First-principles data

## AlBN₂ in P-4m2
r²SCAN results
calculated smallest direct gap: 3.650 eV